Computed values

a single Rh adatom on Rh(111) with Zn in a quarter of its top layer by GGA-PBEsol (remark: the added element's arrangement is assumed) => nearest-neighbour distance to Rh at the preferred adsorption site 2.45 Å, perpendicular height over the clean surface's highest atom, in the most favorable site 1.80 Å, Bader charge at the most stable site -0.03 e, Hirshfeld spin moment (absolute value) of the adsorbed atom at its global-minimum adsorption site 0.00 μ_B